{"formula": "Cd3ZnSe2Te2", "sg": "Amm2", "xc": "LDA", "VRH shear modulus G [GPa]": 17.77, "E_VRH [GPa]": 47.88, "Poisson's ratio (Hill)": 0.347, "isotropic aggregate VP [km/s]": 3.601, "vt (polycrystal) [km/s]": 1.741, "elastic Debye temperature θD [K]": 189.9}
{"formula": "Fr3TeS", "sg": "P-6", "xc": "PET-MAD-S 1.6 (machine-learned potential)", "VRH shear modulus G [GPa]": 5.41, "E_VRH [GPa]": 14.33, "second-order elastic constant C11 [GPa]": 17.32, "second-order elastic constant C12 [GPa]": 11.03, "second-order elastic constant C13 [GPa]": 10.69, "second-order elastic constant C33 [GPa]": 23.54}
{"formula": "CsRbK2OI2", "sg": "I4mm", "xc": "PBEsol", "VRH shear modulus G [GPa]": 5.57, "E_VRH [GPa]": 14.66, "second-order elastic constant C11 [GPa]": 28.39, "second-order elastic constant C12 [GPa]": 10.58, "second-order elastic constant C13 [GPa]": 5.10}
{"formula": "BaN6", "sg": "Fddd", "xc": "PBEsol", "VRH shear modulus G [GPa]": 11.86, "E_VRH [GPa]": 31.79, "Poisson's ratio (Hill)": 0.340, "isotropic aggregate VP [km/s]": 3.966, "vt (polycrystal) [km/s]": 1.952}
{"formula": "SrW2Si2C", "sg": "P4/mmm", "xc": "MACE-MPA-0 (machine-learned potential)", "VRH shear modulus G [GPa]": 75.66, "E_VRH [GPa]": 193.8, "second-order elastic constant C11 [GPa]": 317.8, "second-order elastic constant C12 [GPa]": 127.3, "second-order elastic constant C13 [GPa]": 76.04, "second-order elastic constant C33 [GPa]": 192.6}
{"formula": "Cd3Hg2Zn2Te7", "sg": "R3m", "xc": "Stillinger-Weber (force field)", "VRH shear modulus G [GPa]": 18.34, "E_VRH [GPa]": 48.58, "second-order elastic constant C11 [GPa]": 76.14, "second-order elastic constant C12 [GPa]": 34.77, "second-order elastic constant C13 [GPa]": 30.34, "second-order elastic constant C33 [GPa]": 71.49}
{"formula": "BaCaOSe", "sg": "P6_3mc", "xc": "PBEsol", "VRH shear modulus G [GPa]": 18.10, "E_VRH [GPa]": 48.21, "second-order elastic constant C11 [GPa]": 69.15, "second-order elastic constant C12 [GPa]": 37.02, "second-order elastic constant C13 [GPa]": 38.73}
{"formula": "Zn2Ga3InO8", "sg": "R-3m", "xc": "SevenNet-0 (machine-learned potential)", "VRH shear modulus G [GPa]": 59.68, "E_VRH [GPa]": 159.1, "second-order elastic constant C11 [GPa]": 247.1, "second-order elastic constant C12 [GPa]": 118.2, "second-order elastic constant C13 [GPa]": 105.3, "second-order elastic constant C33 [GPa]": 279.3}
{"formula": "CuSi2P3", "sg": "Imm2", "xc": "r2SCAN", "VRH shear modulus G [GPa]": 63.89, "E_VRH [GPa]": 159.6, "Poisson's ratio (Hill)": 0.249, "isotropic aggregate VP [km/s]": 7.602, "vt (polycrystal) [km/s]": 4.396, "elastic Debye temperature θD [K]": 556.4}
{"formula": "TaSiSb", "sg": "P4/nmm", "xc": "MACE-MPA-0 (machine-learned potential)", "VRH shear modulus G [GPa]": 99.25, "E_VRH [GPa]": 251.0, "second-order elastic constant C11 [GPa]": 303.2, "second-order elastic constant C12 [GPa]": 140.3, "second-order elastic constant C13 [GPa]": 128.3, "second-order elastic constant C33 [GPa]": 222.0}
{"formula": "Hg3BeSe2Te2", "sg": "Pmm2", "xc": "PBEsol", "VRH shear modulus G [GPa]": 17.46, "E_VRH [GPa]": 46.84, "Poisson's ratio (Hill)": 0.342, "isotropic aggregate VP [km/s]": 3.095, "vt (polycrystal) [km/s]": 1.518, "elastic Debye temperature θD [K]": 167.0}
{"formula": "NaAgF6", "sg": "R-3", "xc": "PBEsol", "VRH shear modulus G [GPa]": 6.78, "E_VRH [GPa]": 16.86, "second-order elastic constant C11 [GPa]": 17.69, "second-order elastic constant C12 [GPa]": 2.58, "second-order elastic constant C13 [GPa]": 10.16}
{"formula": "Cs3F2Cl", "sg": "P-3m1", "xc": "PET-MAD-S 1.6 (machine-learned potential)", "VRH shear modulus G [GPa]": 9.44, "E_VRH [GPa]": 24.55, "second-order elastic constant C11 [GPa]": 30.95, "second-order elastic constant C12 [GPa]": 12.94, "second-order elastic constant C13 [GPa]": 16.99, "second-order elastic constant C33 [GPa]": 29.26}
{"formula": "In2GaAlSb4", "sg": "P-4m2", "xc": "BEEF-vdW", "VRH shear modulus G [GPa]": 21.57, "E_VRH [GPa]": 54.62, "second-order elastic constant C11 [GPa]": 70.84, "second-order elastic constant C12 [GPa]": 17.21, "second-order elastic constant C13 [GPa]": 28.83, "second-order elastic constant C33 [GPa]": 58.68}
{"formula": "Mg3RhCu2", "sg": "P-3m1", "xc": "PET-OMat-S (machine-learned potential)", "VRH shear modulus G [GPa]": 29.13, "E_VRH [GPa]": 78.37, "second-order elastic constant C11 [GPa]": 152.7, "second-order elastic constant C12 [GPa]": 62.27, "second-order elastic constant C13 [GPa]": 43.15, "second-order elastic constant C33 [GPa]": 157.2}
{"formula": "HfZr3N4", "sg": "Pm-3m", "xc": "PET-OMat-S (machine-learned potential)", "VRH shear modulus G [GPa]": 131.0, "E_VRH [GPa]": 333.2, "second-order elastic constant C11 [GPa]": 495.0, "second-order elastic constant C12 [GPa]": 117.7, "second-order elastic constant C44 [GPa]": 102.2, "Poisson's ratio (Hill)": 0.272}